DFT results

NaTeO₃ (R3, no. 146), gap: G0W0 by the Bethe-Salpeter equation (on r²SCAN's bands, from G0W0's gap) => computed photon energy of the first bright exciton (counted from G0W0's gap) 2.44 eV